Computed values

formula, space group, case, method, remark, EA [eV]
YHOSe(100) surface, "P2₁/m, no. 11", 10.3-Å-thick slab, DFT (PBEsol), -, 3.07
RbHS (rubidium bisulfide), "P2₁/m, no. 11", "(010) surface, 15.1-Å-thick slab", PBEsol+D3(BJ), -, 1.55
CoCl₃ (cobaltic chloride), "C2/m, no. 12", "two-dimensional structure, 2-layer", HLE17, -, 7.32
ordered Cd₀.₂Hg₀.₄Zn₀.₄Te(100) surface, "C2, no. 5", 15.0-Å-thick slab, r2SCAN meta-GGA, -, 4.30
ordered HgS₀.₆Se₀.₄(100) surface, "C2, no. 5", 14.2-Å-thick slab, HSE06 hybrid DFT, -, 4.91
CaZnAsCl, R-3m, "sheet, 2 layers", rVV10, -, 4.23
Ga₆Te₃SeS₂, "Cm, no. 8", "two-dimensional structure, 1-layer", rVV10, doubtful, 3.97
MgPb₂S₂Se(11-20) surface, "P-3m1, no. 164", 8.1-Å-thick slab, r2SCAN meta-GGA, -, 3.09